Computed values

DFT (PBE) gives the (101) surface of phi-AgIn2 (I4/mcm) (6.7 Å film) (remark: doubtful) an electronic density of states near the Fermi level (within about 0.2 eV) of 0.477 states/eV per atom.
DFT (PBEsol) predicts that O'3-NaNiO2 (C2/m) (remark: doubtful) has an electronic density of states near the Fermi level (within about 0.2 eV) of 0.204 states/eV per atom and a spin polarisation of the electronic states near the Fermi level of 91.52 %.
DFT (PBEsol) predicts that the (100) orthorhombic HfNiSi2 surface (Pmn21) (5.7 Å film) has an electronic density of states near the Fermi level (within about 0.2 eV) of 0.598 states/eV per atom.
DFT (PBEsol) predicts that a sheet of 2H-TaS2 (P63/mmc) (1 layer) has an electronic density of states near the Fermi level (within about 0.2 eV) of 0.741 states/eV per atom.
DFT (LDA) predicts that cubic nickel disilicide (NiSi2) (Fm-3m) has an electronic density of states near the Fermi level (within about 0.2 eV) of 0.293 states/eV per atom and a Fermi-surface average of v_F of 6.857 10⁵ m/s.
MS2 predicts that a 2D slab of trigonal HfSeTe (P3m1) (4 layers) has an electronic density of states near the Fermi level (within about 0.2 eV) of 0.203 states/eV per atom.
WC gives the (100) surface of MnP-type PdSi (Pnma) (5.5 Å film) (remark: doubtful) an electronic density of states near the Fermi level (within about 0.2 eV) of 0.417 states/eV per atom.
BLYP gives the (110) cubic LiRh2As surface (Fm-3m) (6.2 Å film) an electronic density of states near the Fermi level (within about 0.2 eV) of 0.467 states/eV per atom.
DFT (PBEsol) predicts that the (11-20) trigonal ZnFeTe2 surface (P-3m1) (10.4 Å film) (remark: doubtful) has an electronic density of states near the Fermi level (within about 0.2 eV) of 0.641 states/eV per atom.
DFT (PBE) predicts that the (100) ε-Cu3Sn surface (Pmmn) (6.4 Å film) has an electronic density of states near the Fermi level (within about 0.2 eV) of 0.362 states/eV per atom.
WC predicts that the (0001) surface of alpha-Zr (P63/mmc) (10.2 Å film) has an electronic density of states near the Fermi level (within about 0.2 eV) of 1.545 states/eV per atom.
DFT (PBEsol) gives a (110) film of CuInAl (about 9 Å thick, with Tl for the outermost In) (remark: doubtful) an electronic density of states near the Fermi level (within about 0.2 eV) of 0.467 states/eV per atom.
DFT (PBEsol) gives the (100) orthorhombic PtPdSi2 surface (Pmn21) (5.3 Å film) an electronic density of states near the Fermi level (within about 0.2 eV) of 0.455 states/eV per atom.
DFT (LDA) gives the (001) surface of FeB-type HfSi (Pnma) (7.8 Å film) an electronic density of states near the Fermi level (within about 0.2 eV) of 0.789 states/eV per atom.
DFT (r2SCAN) predicts that La3Pb7 (Cmmm) has an electronic density of states near the Fermi level (within about 0.2 eV) of 0.530 states/eV per atom.
DFT (LDA) predicts that a 2D slab of trigonal VTeSe (P3m1) (2 layers) has an electronic density of states near the Fermi level (within about 0.2 eV) of 0.805 states/eV per atom, a spin polarisation of the electronic states near the Fermi level of -3.51 % and a largest on-site spin moment of 0.537 μB.